{"compound": "3R-MoS2", "space_group": "R3m", "system": "Ce on Mo's site", "method": "r2SCAN+rVV10", "Bader charge of the Ce atom (defect charge -1) [e]": 1.65, "Bader charge of the Ce atom (defect charge -2) [e]": 1.61}